{"formula": "orthorhombic ordered Ta0.5Nb1.5Rh2In", "sg": "Amm2", "xc": "PBEsol", "density of electronic states g(E) within roughly 0.4 eV on either side of the Fermi level [states/eV per atom]": 0.806, "Γ-point frequency of the computational cell's topmost phonon branch [cm-1]": 247.8, "enthalpy of mixing ΔH_mix from the I4/mmm end members Ta2Rh2In and Nb2Rh2In [meV per atom]": 0.933}
{"formula": "tetragonal ordered Hf0.25Zr0.75TaN", "sg": "I4mm", "xc": "PBEsol", "density of electronic states g(E) within roughly 0.4 eV on either side of the Fermi level [states/eV per atom]": 0.442}